Boltzmann equation in r2SCAN gives Ca2Ba3Si2N6 (C2/c, monoclinic) a wave-like tunneling fraction of the lattice thermal conductivity at 300 K from the Boltzmann transport equation with r2SCAN of 11.00 %, a κL,max/κL,min (r2SCAN, 300 K) of 1.2, a r2SCAN phonon thermal conductivity κph in the direction of poorest heat conduction at 300 K of 2.41 W m⁻¹ K⁻¹, an average frequency-normalised phonon broadening at 300 K at the r2SCAN level of 1.7 % and a directionally averaged lattice thermal conductivity κL at 300 K from the r2SCAN phonon BTE of 2.59 W m⁻¹ K⁻¹. Boltzmann equation in r2SCAN gives Mg2ZnBN3 (P63/mmc) a wave-like tunneling fraction of the lattice thermal conductivity at 300 K from the Boltzmann transport equation with r2SCAN of 0.61 %, a ratio of maximum to minimum directional lattice thermal conductivity at 300 K from the Boltzmann transport equation with the r2SCAN functional of 2.31, a 300 K lattice thermal conductivity (LTC) in the lowest-κ direction from r2SCAN Boltzmann transport calculations of 16.61 W m⁻¹ K⁻¹, a mean relative spectral width of the phonon modes at 300 K from Boltzmann transport theory at the r²SCAN level of 0.56 % and a directionally averaged lattice thermal conductivity κL at 300 K from the r2SCAN phonon BTE of 31.08 W m⁻¹ K⁻¹. Boltzmann equation in r2SCAN predicts that ThK2Te3 (C2/m, monoclinic) has a wave-like tunneling fraction of the lattice thermal conductivity at 300 K from the Boltzmann transport equation with r2SCAN of 8.92 %, a κL,max/κL,min (r2SCAN, 300 K) of 2.01, a r2SCAN phonon thermal conductivity κph in the direction of poorest heat conduction at 300 K of 0.69 W m⁻¹ K⁻¹, an average frequency-normalised phonon broadening at 300 K at the r2SCAN level of 2.5 % and a directionally averaged lattice thermal conductivity κL at 300 K from the r2SCAN phonon BTE of 1.05 W m⁻¹ K⁻¹. Boltzmann equation in r2SCAN gives ScYO3 (Pnma, orthorhombic) a wave-like tunneling fraction of the lattice thermal conductivity at 300 K from the Boltzmann transport equation with r2SCAN of 16.43 %, a ratio of maximum to minimum directional lattice thermal conductivity at 300 K from the Boltzmann transport equation with the r2SCAN functional of 1.12, a 300 K lattice thermal conductivity (LTC) in the lowest-κ direction from r2SCAN Boltzmann transport calculations of 3.33 W m⁻¹ K⁻¹, an average frequency-normalised phonon broadening at 300 K at the r2SCAN level of 3.4 % and a directionally averaged lattice thermal conductivity κL at 300 K from the r2SCAN phonon BTE of 3.53 W m⁻¹ K⁻¹. When ScYO3 (cubic sesquioxide, Ia-3) is measured, the thermal conductivity is 4.1 W/(m K) (single crystal, undoped). Boltzmann equation in r2SCAN gives InHgCuTe3 (Cm, monoclinic) a wave-like tunneling fraction of the lattice thermal conductivity at 300 K from the Boltzmann transport equation with r2SCAN of 3.78 % and a mean relative spectral width of the phonon modes at 300 K from Boltzmann transport theory at the r²SCAN level of 3.48 %. Boltzmann equation in r2SCAN+rVV10 predicts that HfLi2P2 (P-3m1, trigonal) has a wave-like tunneling fraction of the lattice thermal conductivity at 300 K from the Boltzmann transport equation with r2SCAN of 1.50 % and a mean relative spectral width of the phonon modes at 300 K from Boltzmann transport theory at the r²SCAN level of 1.44 %. Boltzmann equation in r2SCAN gives CaAg2SnS4 (P-42m) a wave-like tunneling fraction of the lattice thermal conductivity at 300 K from the Boltzmann transport equation with r2SCAN of 22.37 %, a ratio of maximum to minimum directional lattice thermal conductivity at 300 K from the Boltzmann transport equation with the r2SCAN functional of 1.37, a 300 K lattice thermal conductivity (LTC) in the lowest-κ direction from r2SCAN Boltzmann transport calculations of 0.57 W m⁻¹ K⁻¹, a mean relative spectral width of the phonon modes at 300 K from Boltzmann transport theory at the r²SCAN level of 5.91 % and a directionally averaged lattice thermal conductivity κL at 300 K from the r2SCAN phonon BTE of 0.71 W m⁻¹ K⁻¹. Boltzmann equation in r2SCAN gives ordered Hg0.5Zn0.5S (R3m, rhombohedral) a wave-like tunneling fraction of the lattice thermal conductivity at 300 K from the Boltzmann transport equation with r2SCAN of 6.08 %, a ratio of maximum to minimum directional lattice thermal conductivity at 300 K from the Boltzmann transport equation with the r2SCAN functional of 1.70, a 300 K lattice thermal conductivity (LTC) in the lowest-κ direction from r2SCAN Boltzmann transport calculations of 1.15 W m⁻¹ K⁻¹, a mean relative spectral width of the phonon modes at 300 K from Boltzmann transport theory at the r²SCAN level of 4.75 % and a directionally averaged lattice thermal conductivity κL at 300 K from the r2SCAN phonon BTE of 1.69 W m⁻¹ K⁻¹. Boltzmann equation in r2SCAN+rVV10 gives RhLaSe3 (Pnma, orthorhombic) a wave-like tunneling fraction of the lattice thermal conductivity at 300 K from the Boltzmann transport equation with r2SCAN of 3.78 %, a ratio of maximum to minimum directional lattice thermal conductivity at 300 K from the Boltzmann transport equation with the r2SCAN functional of 3.40, a 300 K lattice thermal conductivity (LTC) in the lowest-κ direction from r2SCAN Boltzmann transport calculations of 2.19 W m⁻¹ K⁻¹, a mean relative spectral width of the phonon modes at 300 K from Boltzmann transport theory at the r²SCAN level of 0.80 % and a directionally averaged lattice thermal conductivity κL at 300 K from the r2SCAN phonon BTE of 4.17 W m⁻¹ K⁻¹. Boltzmann equation in r2SCAN predicts that AlY3O6 (Cmc21, orthorhombic) has a wave-like tunneling fraction of the lattice thermal conductivity at 300 K from the Boltzmann transport equation with r2SCAN of 8.43 %, a 300 K lattice thermal conductivity (LTC) in the lowest-κ direction from r2SCAN Boltzmann transport calculations of 4.03 W m⁻¹ K⁻¹, a mean relative spectral width of the phonon modes at 300 K from Boltzmann transport theory at the r²SCAN level of 1.81 % and a directionally averaged lattice thermal conductivity κL at 300 K from the r2SCAN phonon BTE of 5.32 W m⁻¹ K⁻¹. Boltzmann equation in r2SCAN+rVV10 gives Sn3S4 (C2/m, monoclinic) a wave-like tunneling fraction of the lattice thermal conductivity at 300 K from the Boltzmann transport equation with r2SCAN of 13.65 %, a ratio of maximum to minimum directional lattice thermal conductivity at 300 K from the Boltzmann transport equation with the r2SCAN functional of 3.85, a lattice thermal conductivity along the least conductive direction at 300 K (dispersion-corrected r2SCAN) of 0.572 W m⁻¹ K⁻¹, a r2SCAN+vdW average phonon linewidth-to-frequency ratio at 300 K of 5.1 % and a directionally averaged lattice thermal conductivity κL at 300 K from the r2SCAN phonon BTE of 1.33 W m⁻¹ K⁻¹. Boltzmann equation in r2SCAN+rVV10 predicts that Cd4RbP3 (P4/mmm, tetragonal) has a wave-like tunneling fraction of the lattice thermal conductivity at 300 K from the Boltzmann transport equation with r2SCAN of 11.55 %, a ratio of maximum to minimum directional lattice thermal conductivity at 300 K from the Boltzmann transport equation with the r2SCAN functional of 3.06, a 300 K lattice thermal conductivity (LTC) in the lowest-κ direction from r2SCAN Boltzmann transport calculations of 0.52 W m⁻¹ K⁻¹, a mean relative spectral width of the phonon modes at 300 K from Boltzmann transport theory at the r²SCAN level of 4.90 % and a directionally averaged lattice thermal conductivity κL at 300 K from the r2SCAN phonon BTE of 1.23 W m⁻¹ K⁻¹. Boltzmann equation in r2SCAN gives open-framework Si (Si24) (Cmcm, orthorhombic) a wave-like tunneling fraction of the lattice thermal conductivity at 300 K from the Boltzmann transport equation with r2SCAN of 0.22 %, a κL,max/κL,min (r2SCAN, 300 K) of 2.58, a r2SCAN phonon thermal conductivity κph in the direction of poorest heat conduction at 300 K of 35.68 W m⁻¹ K⁻¹, an average frequency-normalised phonon broadening at 300 K at the r2SCAN level of 0.3 % and a directionally averaged lattice thermal conductivity κL at 300 K from the r2SCAN phonon BTE of 64.36 W m⁻¹ K⁻¹. Measurements on Si (diamond cubic, Fd-3m) find a thermal conductivity of 150 W/(m K) (300 K). Boltzmann equation in r2SCAN gives ZnCN2 (I-42d, tetragonal) a wave-like tunneling fraction of the lattice thermal conductivity at 300 K from the Boltzmann transport equation with r2SCAN of 7.37 %, a ratio of maximum to minimum directional lattice thermal conductivity at 300 K from the Boltzmann transport equation with the r2SCAN functional of 1.20, a 300 K lattice thermal conductivity (LTC) in the lowest-κ direction from r2SCAN Boltzmann transport calculations of 5.95 W m⁻¹ K⁻¹, a mean relative spectral width of the phonon modes at 300 K from Boltzmann transport theory at the r²SCAN level of 2.37 % and a directionally averaged lattice contribution to the thermal conductivity at 300 K (DFT, r2SCAN) of 6.34 W m⁻¹ K⁻¹. Boltzmann equation in r2SCAN+rVV10 gives chalcopyrite ZnGeSb2 (I-42d, tetragonal) a wave-like tunneling fraction of the lattice thermal conductivity at 300 K from the Boltzmann transport equation with r2SCAN of 0.85 %, a ratio of maximum to minimum directional lattice thermal conductivity at 300 K from the Boltzmann transport equation with the r2SCAN functional of 1.04, a 300 K lattice thermal conductivity (LTC) in the lowest-κ direction from r2SCAN Boltzmann transport calculations of 16.27 W m⁻¹ K⁻¹, a r2SCAN+vdW average phonon linewidth-to-frequency ratio at 300 K of 0.6 % and a directionally averaged lattice thermal conductivity κL at 300 K from the r2SCAN phonon BTE of 16.73 W m⁻¹ K⁻¹. Boltzmann equation in r2SCAN gives Mg2BN2Br (C2/c, monoclinic) a wave-like tunneling fraction of the lattice thermal conductivity at 300 K from the Boltzmann transport equation with r2SCAN of 6.34 %, a ratio of maximum to minimum directional lattice thermal conductivity at 300 K from the Boltzmann transport equation with the r2SCAN functional of 1.18, a 300 K lattice thermal conductivity (LTC) in the lowest-κ direction from r2SCAN Boltzmann transport calculations of 4.07 W m⁻¹ K⁻¹, a mean relative spectral width of the phonon modes at 300 K from Boltzmann transport theory at the r²SCAN level of 1.93 % and a directionally averaged lattice thermal conductivity κL at 300 K from the r2SCAN phonon BTE of 4.45 W m⁻¹ K⁻¹. Boltzmann equation in r2SCAN+rVV10 predicts that kesterite SnZnAg2Te4 has a wave-like tunneling fraction of the lattice thermal conductivity at 300 K from the Boltzmann transport equation with r2SCAN of 5.88 %, a ratio of maximum to minimum directional lattice thermal conductivity at 300 K from the Boltzmann transport equation with the r2SCAN functional of 1.04, a 300 K lattice thermal conductivity (LTC) in the lowest-κ direction from r2SCAN Boltzmann transport calculations of 1.41 W m⁻¹ K⁻¹, a mean relative spectral width of the phonon modes at 300 K from Boltzmann transport theory at the r²SCAN level of 4.30 % and a mean phonon thermal conductivity κph at 300 K calculated using r2SCAN with van der Waals corrections of 1.46 W m⁻¹ K⁻¹. Boltzmann equation in r2SCAN predicts that ZrBa6O8 (Fm-3m, cubic) has a wave-like tunneling fraction of the lattice thermal conductivity at 300 K from the Boltzmann transport equation with r2SCAN of 21.29 %, a ratio of maximum to minimum directional lattice thermal conductivity at 300 K from the Boltzmann transport equation with the r2SCAN functional of 1.00, a 300 K lattice thermal conductivity (LTC) in the lowest-κ direction from r2SCAN Boltzmann transport calculations of 1.80 W m⁻¹ K⁻¹, a mean relative spectral width of the phonon modes at 300 K from Boltzmann transport theory at the r²SCAN level of 6.32 % and a directionally averaged lattice contribution to the thermal conductivity at 300 K (DFT, r2SCAN) of 1.8 W m⁻¹ K⁻¹. Boltzmann equation in r2SCAN+rVV10 predicts that CdMnGa4Se8 (P-4) has a wave-like tunneling fraction of the lattice thermal conductivity at 300 K from the Boltzmann transport equation with r2SCAN of 2.00 % and a mean relative spectral width of the phonon modes at 300 K from Boltzmann transport theory at the r²SCAN level of 0.90 %. Boltzmann equation in r2SCAN gives IrMnO4 (I41md, tetragonal) a wave-like tunneling fraction of the lattice thermal conductivity at 300 K from the Boltzmann transport equation with r2SCAN of 1.00 % and an average frequency-normalised phonon broadening at 300 K at the r2SCAN level of 0.5 %. Boltzmann equation in r2SCAN gives Te2O5 (P21, monoclinic) a wave-like tunneling fraction of the lattice thermal conductivity at 300 K from the Boltzmann transport equation with r2SCAN of 3.22 %, a ratio of maximum to minimum directional lattice thermal conductivity at 300 K from the Boltzmann transport equation with the r2SCAN functional of 3.08, a 300 K lattice thermal conductivity (LTC) in the lowest-κ direction from r2SCAN Boltzmann transport calculations of 2.94 W m⁻¹ K⁻¹, a mean relative spectral width of the phonon modes at 300 K from Boltzmann transport theory at the r²SCAN level of 1.55 % and a directionally averaged lattice contribution to the thermal conductivity at 300 K (DFT, r2SCAN) of 6.3 W m⁻¹ K⁻¹. Boltzmann equation in r2SCAN+rVV10 predicts that Mg2Ga2Se5 (P-3m1) has a wave-like tunneling fraction of the lattice thermal conductivity at 300 K from the Boltzmann transport equation with r2SCAN of 2.24 %, a κL,max/κL,min (r2SCAN+vdW, 300 K) of 7.5, a 300 K lattice thermal conductivity (LTC) in the lowest-κ direction from r2SCAN Boltzmann transport calculations of 1.00 W m⁻¹ K⁻¹, a r2SCAN+vdW average phonon linewidth-to-frequency ratio at 300 K of 2.1 % and a directionally averaged lattice thermal conductivity κL at 300 K from the r2SCAN phonon BTE of 5.33 W m⁻¹ K⁻¹. Boltzmann equation in r2SCAN+rVV10 gives InBi3Te6 (R3m, rhombohedral) a wave-like tunneling fraction of the lattice thermal conductivity at 300 K from the Boltzmann transport equation with r2SCAN of 17.56 %, a r2SCAN+vdW average phonon linewidth-to-frequency ratio at 300 K of 4.6 % and a directionally averaged lattice thermal conductivity κL at 300 K from the r2SCAN phonon BTE of 0.75 W m⁻¹ K⁻¹. Boltzmann equation in r2SCAN gives V2LiF7 (C2/c, monoclinic) a wave-like tunneling fraction of the lattice thermal conductivity at 300 K from the Boltzmann transport equation with r2SCAN of 16.04 % and a mean relative spectral width of the phonon modes at 300 K from Boltzmann transport theory at the r²SCAN level of 3.92 %.